Crystal; Symmetry; Method; Im(ñ) of the film at 365 nm; Refractive index n of the film at 365 nm
tetragonal Ta₂ReAu₃; P4/mmm; r2SCAN, with independent particles; 2.70; 3.62
tetragonal ScHf₄N₄; I4/m; r2SCAN, with independent particles; 1.93; 1.40
rhombohedral Zr₂Co₂GeTe; R3m; r2SCAN with the gap of HSE06, with independent particles; 3.06; 4.57
tetragonal W₂AlSi₃; P4mm; r2SCAN, with independent particles; 1.76; 4.12
Hf2NiPdGe2; P-4m2; r2SCAN with the gap of HSE06, with independent particles; 2.41; 4.17
orthorhombic Bi₂GeS₄; Pnma; r2SCAN with the gap of HSE06, with independent particles; 1.84; 4.09
rhombohedral CaBi₆S₄; R3̄m; r2SCAN, with independent particles; 2.58; 3.78
trigonal Nb₆V₃O₁₁; P3̄m1; r2SCAN+U with the gap of HSE06, with independent particles; 1.82; 3.14
NaLi3Ag2BiSb; P-4m2; r2SCAN, with independent particles; 2.95; 3.41
tetragonal NaLi₁₁Ag₆BiSb₅; P4̄m2; r2SCAN with the gap of HSE06, with independent particles; 2.38; 4.09
tetragonal MgHf₂CoNi₂Sb₃; I4̄m2; r2SCAN with the gap of HSE06, with independent particles; 2.59; 3.80
monoclinic HfO2; P21/c; r2SCAN with the gap of HSE06, with independent particles; 0.00; 2.15
orthorhombic PdP₂; Cmce; r2SCAN, with independent particles; 2.56; 3.10
monoclinic ordered Ca₃Al₂Sb₃.₇₅As₀.₂₅; Pm; r2SCAN with the gap of HSE06, with independent particles; 2.46; 4.03
cubic ErZr₃Ru₄; Im3̄m; r2SCAN, with independent particles; 2.84; 3.64
Sr3Mg2CdZn3Sb6; P31m; r2SCAN with the gap of HSE06, with independent particles; 2.53; 3.98
VO₂(R); -; r2SCAN, with independent particles; 1.01; 3.00
orthorhombic Si₂Te; Cmcm; r2SCAN+D4, with independent particles; 1.22; 4.24
tetragonal Ta₃Re₂Au₅; P4/mmm; r2SCAN, with independent particles; 2.77; 2.64
Si-I; -; r2SCAN with the gap of HSE06, with independent particles; 0.37; 5.13
tetragonal HgGe₆SiSb₂; I4̄m2; r2SCAN, with independent particles; 2.66; 3.84
cubic HfIr₃B; Pm3̄m; r2SCAN, with independent particles; 3.04; 4.45
C40 TaSi2; P6222; r2SCAN+rVV10, with independent particles; 2.69; 3.96
hexagonal Re₅Os₈Cu; P6̄m2; r2SCAN, with independent particles; 4.14; 4.06